HfW3Si3Ge [Pm] by DFT-PBEsol → D(E) averaged from about 0.2 eV below to about 0.2 eV above E_F 0.430 states/eV per atom
GaAlP2 [Cm, #8], Cm atomic arrangement with 50% mixed pairs by DFT-r2SCAN → calculated density 3.233 g/cm3, avg. NN distance r_NN 2.361 Å, a-axis length 14.33 Å, b lattice parameter 3.853 Å, c lattice constant 9.204 Å, β angle of the conventional unit cell 105.8 deg
TiIrSi2 [P21/m, #11], uniaxial strain ∥ [001]: +2.25%, transverse dimensions constant by DFT-PBEsol → avg. NN distance r_NN 2.441 Å, minimum distance from Ti to its nearest neighbors 2.448 Å, largest Ti–ligand distance in the first coordination shell 2.678 Å
Sb2SeTe2, 2D sheet, isotropic in-plane strain of +0.5% by WC (remark: doubtful) → ionization energy 4.92 eV
lanarkite (Pb2SO5), -3% strain applied along the [010] axis by DFT-PBE → conduction-band effective mass 0.57 mₑ
SrSc2SnO6 [R32, #155] by DFT-r2SCAN → harmonic average of the effective mass of holes over crystal directions 1.632 mₑ
Pb2TiMnO6 [P4/mmm, #123], -1.6% strain applied along the [110] axis by DFT (LDA) → a-axis length 3.827 Å, c lattice constant 7.659 Å, calculated density 9.080 g/cm3, avg. NN distance r_NN 2.047 Å, minimum distance from O to its nearest neighbors 1.858 Å, largest O–ligand distance in the first coordination shell 1.972 Å
CsN3 [P4/mmm, #123] by PET-OMAD-S (machine-learned potential) (remark: without LO-TO splitting) → highest optical phonon frequency at Γ 2108 cm-1 [experiment: CsN3 (I4/mcm): highest zone-centre phonon = 2022 cm⁻¹ (azide antisymmetric stretch (nu3), infrared active)]
CdSiP2 [P3m1, #156] by DFT (LDA) → volume 20.9 Å^3/atom
InAl3P2As2 [Pmm2, #25], +1.6% strain applied along the [100] axis by DFT-r2SCAN → conduction-band effective mass 0.30 mₑ
NbSiC2 [P3m1, #156], +1.6% isotropic strain within the (0001) plane by DFT-r2SCAN → D(E) averaged from about 0.4 eV below to about 0.4 eV above E_F 0.320 states/eV per atom
YMoSe3 [P3m1, #156], +3.6% isotropic strain within the (0001) plane by PBE+D3(BJ) → volume 26.6 Å^3/atom
TiPd [Pm-3m, #221], in the unit cell of HfPd by DFT-PBEsol → largest on-site spin moment 0.333 Bohr magnetons
HfSnGe2O8 [I-4] by MACE-MPA-0+D3(BJ) (machine-learned potential) → compression modulus 208 GPa
GaN, sheet by DFT-PBEsol → lowest optical-branch frequency at the BZ center (negative for an imaginary mode) 258.3 cm-1
Li2ZnO2 [P21/c, #14] by DFT-PBE → volume 10.7 Å^3/atom